Computed values

[DFT-r2SCAN] Na2HgF6 (P-31m): magnetic moment per atom = 0.00 μB/atom
[r²SCAN+rVV10] Tl2CaGeTe4 (I-42m): magnetic moment per atom = 0.00 μB/atom
[r²SCAN+U] Ni2V4O13 (C2/m): magnetic moment per atom = 0.00 μB/atom
[DFT-r2SCAN] NaFeS2 (R3m): magnetic moment per atom = 0.00 μB/atom
[r²SCAN+U] Pb2TiTcO6 (Pnc2): magnetic moment per atom = 0.00 μB/atom
[DFT-r2SCAN] Sr2ZnOsO6 (I4/m): magnetic moment per atom = 0.20 μB/atom
[DFT-r2SCAN] τ-boride Ti3Co20B6: magnetic moment per atom = 0.81 μB/atom; vs measured: Ti3Co20B6 (phase not stated): saturation moment per atom = 0.469 μB (4.2 K, at 1.8 T)
[r²SCAN+U] AgFe5O8 (R-3m): magnetic moment per atom = 0.36 μB/atom
[r²SCAN+rVV10] SrCuIO6 (P312): magnetic moment per atom = 0.00 μB/atom
[HSEsol] BiCuTeBr2 (P-3m1): magnetic moment per atom = 0.00 μB/atom
[DFT-PBE] Y2AlSi2 (Immm): magnetic moment per atom = 0.00 μB/atom
[r²SCAN+rVV10] NbVO4 (Pna21): magnetic moment per atom = 0.33 μB/atom